Calculated properties

[PBE] NiAl [R-3m], (11-20) surface, 5.5 Å film: nearest-neighbor distance averaged over all atoms = 2.433 Å, height difference between the highest and lowest nuclei in the film = 4.252 Å, smallest interatomic separation = 2.368 Å
[PBE+D3(BJ)] monoclinic Hf2SSe2Te [#8], isolated sheet, 1-layer-thick film: nearest-neighbor distance averaged over all atoms = 2.639 Å, thickness t measured between outermost atomic centres = 3.486 Å, unit cell dimension a = 3.737 Å, lattice parameter b = 6.473 Å
[r2SCAN+D3(BJ)] PbZrBr6 [P312], sheet, 1 layer: nearest-neighbor distance averaged over all atoms = 2.687 Å, thickness t measured between outermost atomic centres = 3.102 Å, unit cell dimension a = 7.219 Å
[PBEsol] NaTl intermetallic, thin film exposing the (001) face, t ≈ 8 Å, outermost Na atoms replaced with Ag: nearest-neighbor distance averaged over all atoms = 2.995 Å, thickness t measured between outermost atomic centres = 5.873 Å, distance from a substituted site to the nearest host atom in the film = 2.899 Å